Within r²SCAN+rVV10, a top Hf atom (originally bonded to 6 F) carrying 3 Me2amd (the surface has 3 F fewer; Me2amd = N,N'-dimethylacetamidinate) on HfF4 (-111) surface (periodic surface cell, 1.78 nm² in area) (remark: a state may be metastable) is found to have an atoms-in-molecules (AIM) Bader charge of Hf of 2.66 e, a Q_Bader(ligands, total) of -1.45 e, a distance the Hf atom is displaced outwards of 0.64 Å, a shortest Hf-surface bond distance, d_min of 2.15 Å and a number of surface atoms still bonded to the Hf atom of 2.
A top Hf atom (originally bonded to 6 F) carrying 1 C2H5 (the surface has 1 F fewer) on non-crystalline HfOF2 (periodic surface cell, 1.39 nm² in area) was studied in r²SCAN+rVV10 (remark: a state may be metastable; one site of one small amorphous model), where its atoms-in-molecules (AIM) Bader charge of Hf equals 2.73 e, its Q_Bader(ligands, total) equals -0.44 e, its distance the Hf atom is displaced outwards equals -0.08 Å, its shortest Hf-surface bond distance, d_min equals 2.01 Å and its number of surface atoms still bonded to the Hf atom equals 5.
Within r²SCAN+rVV10, a top Hf atom (originally bonded to 6 F; already out on the surface, 6.3 Å from its lattice site) carrying 2 OCH3 (the surface has 2 F fewer) on HfO2(-111) (monoclinic, fluorinated surface, 18.3 F/nm²) (1.31 nm² cell of a rebuilt version of the surface) (remark: includes a rearrangement of the surface; the surface has many rebuilt forms, and lower ones may exist; the surface is metastable, as it has a lower form) is found to have an atoms-in-molecules (AIM) Bader charge of Hf of 2.81 e, a Q_Bader(ligands, total) of -1.24 e, a distance the Hf atom is displaced outwards of -1.27 Å, a shortest Hf-surface bond distance, d_min of 2.10 Å and a number of surface atoms still bonded to the Hf atom of 2.